First-principles data

H interstitial in amorphous Ga-Sn-Zn-O (Ga:Sn:Zn = 1:2:4), mean over 3 sites with 1 Ga + 1 Zn around the site, Fermi level at the conduction band minimum, against ½H2; HSE (remark: a learned potential made the glass; not checked against measurements); formation energy of the defect with charge -1 (non-hydride configurations excluded at charge -1) 0.93 eV
W vacancy near the interface of a-HfO2 on single-layer WS2, 3.1 Å into the monolayer WS2 from interface 2, at a site bonded to 6 S, Fermi level at the VBM of monolayer WS2, against bcc W; r2SCAN+rVV10 (remark: one site in one model; the carrier is trapped on other atoms nearby; not converged with the cell's size; not checked against measurements); formation energy for a defect charge of +1 6.68 eV
nitrogen incorporated in place of oxygen in an amorphous Ga-Zn-O network (Ga-to-Zn ratio of 2 to 1), O site with bonds to Ga (1.80, 1.84 Å) and Zn (2.13 Å) before defect formation, εF at the CBM, μ = ½E(N2) and ½E(O2); HSE (remark: a learned potential made the glass; not checked against measurements, and a related check on crystals missed; one site in one model); energy of formation for charge state +1 5.71 eV; energy of formation for charge state -1 2.99 eV
SiH3 adsorbed on the Si-terminated CoSi2(111) surface pre-covered by 9.0 Cl nm⁻², simulation cell of 1.12 nm² in the surface plane; RPBE//rev-vdW-DF2 (remark: the same calculation in rev-vdW-DF2 missed its lab check on clean surfaces; the layer rearranges into a higher form than its reference, and a lower one may exist; may include a further rebuilding of the surface); formation energy ΔEf with respect to gaseous SiH4 and H2 1.84 eV; coverage-induced change in adsorption energy from the clean surface (positive if weaker) 2.30 eV
CH3C(C)NH adsorbed on Pt(111); optB88-vdW//rev-vdW-DF2 (remark: the same calculation in rev-vdW-DF2 missed its lab check); formation energy w.r.t. CH4(g) + NH3(g) + H2(g) 2.95 eV
AlCl2 on Al/Co-terminated CoAl(110) with 5.5 preadsorbed P atoms/nm², simulation cell of 0.91 nm² in the surface plane; RPBE//rev-vdW-DF2 (remark: the same calculation in rev-vdW-DF2 missed its lab check on clean surfaces; the program warned about an electronic state); formation energy referenced to solid Al and gas-phase HCl and H2 -2.91 eV; coverage-induced change in adsorption energy from the clean surface (positive if weaker) 0.21 eV
nitrogen vacancy (V_N) in the vicinity of the SiO2/GaN(1-100) interface, 1.8 Å into the GaN from interface 2, at a site bonded to 4 Ga, Fermi level at the VBM of GaN, against N2 molecules; r²SCAN (remark: one site in one model; the defect moves or rebonds away from this site; a charge may be bound only by the small cell; not checked against measurements); formation energy for a defect charge of +3 -1.08 eV
O vacancy near the interface of orthorhombic HfO2(100) on amorphous Al2O3, 5.9 Å into the orthorhombic HfO2 from interface 1, at a site bonded to 3 Hf, Fermi level at the VBM of orthorhombic HfO2, against O2 molecules; HISS (remark: one site in one model; not checked against measurements); formation energy for a defect charge of +1 2.10 eV; formation energy for a defect charge of 0 6.92 eV; formation energy for a defect charge of -1 12.99 eV; formation energy for a defect charge of -2 18.91 eV
Si* on Ni-terminated delta-Ni2Si(100), axes b < a < c, pre-covered by 2.9 PF3*/nm², simulation cell of 1.05 nm² in the surface plane; optB88-vdW//rev-vdW-DF2 (remark: the same calculation in rev-vdW-DF2 missed its lab check on clean surfaces); formation energy ΔEf with respect to gaseous SiH4 and H2 -0.37 eV
SiH2CH3 adsorbed on Si-terminated PtSi(011) (axes b < a < c) precovered with 4.4 PF3 per nm², 1.58 nm² cell; r2SCAN+rVV10//rev-vdW-DF2 (remark: the same calculation in rev-vdW-DF2 missed its lab check on clean surfaces; the layer rearranges into a lower form than its reference; the search may have missed a lower arrangement of the layer); formation energy w.r.t. CH4(g) + SiH4(g) + H2(g) -0.10 eV; coverage-induced change in adsorption energy from the clean surface (positive if weaker) 0.82 eV
an O vacancy near the interface of HfO2/SiO2 on Si(001) (model 2), 2.8 Å into the amorphous SiO2 from interface 3, the second interface of SiO2 with HfO2, at a site bonded to 2 Si, Fermi level at the VBM of Si, against O2 molecules; HSE (remark: one site in one model; not converged with the cell's size; not checked against measurements); formation energy for a defect charge of +2 6.80 eV
atomic H adsorbed on Si-terminated NbSi2(10-12) precovered with 9.8 H per nm², 1.53 nm² cell; optB88-vdW//rev-vdW-DF2 (remark: the same calculation in rev-vdW-DF2 missed its lab check on clean surfaces); H2(g)-referenced formation energy -0.20 eV; coverage-induced change in adsorption energy from the clean surface (positive if weaker) 0.23 eV
CH2OH adsorbed on the ZrAl3(110) surface, D0₂₃ structure, Al-terminated; RPBE//rev-vdW-DF2 (remark: the same calculation in rev-vdW-DF2 missed its lab check); formation energy w.r.t. CH4(g) + H2O(g) + H2(g) 1.17 eV
interstitial H in amorphous In-Sn-Zn oxide (In:Sn:Zn = 4:1:1), mean over sites, Fermi level at the conduction band minimum, against ½H2; HSE (remark: a learned potential made the glass; not checked against measurements); energy of formation for charge state +1 -1.18 eV; formation energy of the defect with charge -1 (non-hydride configurations excluded at charge -1) 1.57 eV
HCO on F-precovered Mo(321) (10.8 F/nm²), simulation cell of 1.11 nm² in the surface plane; rev-vdW-DF2 (remark: this method missed its lab check on clean surfaces; the layer rearranges into a higher form than its reference, and a lower one may exist); formation energy w.r.t. CH4(g) + H2O(g) + H2(g) 1.34 eV; coverage-induced change in adsorption energy from the clean surface (positive if weaker) 1.16 eV
CH3CH(CH3)N adsorbed on the Al/Cu-terminated (001) surface of η2-CuAl, indexed with b < c < a; RPBE//rev-vdW-DF2 (remark: the same calculation in rev-vdW-DF2 missed its lab check); formation energy w.r.t. CH4(g) + NH3(g) + H2(g) 2.89 eV